Computed values

Q: What does the learned potential PET-MAD, at its own relaxed structure and not DFT's give for orthorhombic B5CSc2Ta2 (Cmcm, No. 63)?
A: The MLIP-relaxed volume is 10.50 Å³ per atom, the formation energy from a machine learning potential at its own optimized geometries is -0.846 eV/atom and the formation energy with respect to competing phases, with relaxations and energies from the same ML interatomic potential is 68 meV per atom.

Task: estimate the r²SCAN result for hexagonal PSbZr2 (P63/mmc, No. 194).
Answer: bulk modulus 121 GPa

Task: estimate the r2SCAN+U result for triclinic F4MnO2V (P1, No. 1).
Answer: shear modulus of elasticity 40 GPa and modulus of elasticity in tension 84 GPa

Task: estimate the r2SCAN+rVV10 result for monoclinic potassium calcium scandium sulfide KCaScS3 (P21/m, No. 11).
Answer: formation energy per atom -2.07 eV/atom

Q: What does r²SCAN give for monoclinic vanadium rhenium boride V3Re5B4 (Pm, No. 6)?
A: The calculated energy gap is 0.00 eV.

Q: What does r2SCAN+U give for orthorhombic cobalt manganese vanadium oxide CoMnVO4 (Imma, No. 74)?
A: The crystallographic density D_x is 4.99 g/cm³ and the ΔE vs. competing phases is 58 meV per atom.

Task: estimate the r2SCAN+rVV10 result for orthorhombic zinc manganese sulfide ZnMnS2 (Pna21, No. 33).
Answer: total magnetic moment per atom 0.00 μB per atom

Q: What does PBE0 give for cubic cesium rubidium bismuth fluoride Cs2RbBiF6 (Fm-3m, No. 225)?
A: The formation energy per atom is -2.70 eV/atom.